First-principles data

Pt5Pd2Zn in I4/mmm; HSE06; density of states within about 0.2 eV of the Fermi energy: 0.578 states/eV per atom
tungsten dioxide in I4_1/amd; r2SCAN+D3(BJ) (remark: doubtful); density of states within about 0.2 eV of the Fermi energy: 0.272 states/eV per atom; energy difference ΔE with respect to the R3m phase: 153.5 meV per atom